First-principles data

bare (0001)-oriented ruthenium surface, surface Ru atom (bonded to 9 Ru, and to Cl of the adsorbate; level with the adsorbate-free surface's top heavy atom; one of 9 alike) beside the adsorbed product of the step MoCl3* → MoCl2* + Cl* (earlier: MoCl5 dissociates at its bond to Cl, then the fragment gives Cl to the face), coverage 0.99 per nm² by r2SCAN+rVV10 (remark: the product may have lower forms) -> shortest Ru–Ru bond length 2.56 Å, max. Ru-Ru bond distance 2.74 Å, ruthenium–chlorine bond distance to the adsorbate 2.45 Å